Simulation summary

compound  space group  system  method  work function [eV]
HfTa2Ir2CuInSn2  Imm2, no. 44  (010) surface plane  r²SCAN  4.07
Ni3Pd4  C2/m  (112) surface  r²SCAN  4.79
Ta10Ge6Si  P-31m, no. 162  (11-22) surface plane  r²SCAN  4.35
Ti3W10C13  R-3m, no. 166  (01-12) surface plane  r²SCAN  4.76
RuIrZn6  P-3m1, no. 164  (10-10) surface plane  r²SCAN  4.49
VNiB3  Pmma  (112) surface, no spin  r²SCAN  4.89
KZr4Ge4Sb2Te2  I4/mmm, no. 139  (001) surface plane  r2SCAN+rVV10  2.06
ZrIn26  I4/mmm, no. 139  (101) surface plane  GGA-PBEsol  4.01
TaW2Mo2  R-3m  (10-10) surface  r²SCAN  4.07
W2AlB2  Pmmn, no. 59  (001) surface plane  r²SCAN  3.54
RbSrAu3  Cmcm  (010) surface  r²SCAN  1.48
HfAu2  I4/mmm, no. 139  (211) surface plane  r²SCAN  4.57
hexagonal Ni3Sn  -  (0001) surface plane, NSP calculation  r²SCAN  4.78
SrPd2As2  P4/mmm, no. 123  (103) surface plane  r²SCAN  3.70
Y2W5O2  I4/mmm, no. 139  (103) surface plane  r2SCAN+rVV10  3.91
PtTl  P6/mmm, no. 191  (0001) surface plane  r²SCAN  3.79